Simulation summary

Compound	Symmetry	System	Theory	Result
strontium magnesium selenide (SrMgSe2)	R-3m	(0001) plane strained biaxially by +0.5%	r2SCAN meta-GGA	(0001) out-of-plane strain -0.339 %
rubidium cadmium bismuth iodide (RbCdBiI6)	P312	under 4.5 GPa	r2SCAN+D3(BJ)-ATM	theoretical Eg (direct) 2.899 eV